With r2SCAN+rVV10, we obtain for the reaction SbH3(g) → SbH2* + H* (dissociative adsorption; SbH2 goes to the In atom and H to the As atom) at two bonded surface atoms (bare In and bare As) on unpassivated clean InAs(110) surface (1.57 nm² surface cell) a Sb-In distance at the transition state (a bond that the reaction forms) of 3.02 Å, a H-As distance at the transition state (a bond that the reaction forms) of 1.89 Å, a Sb-H distance at the transition state (a bond that the reaction breaks) of 2.21 Å and a lower bound on the transition state's imaginary frequency of 710 cm-1.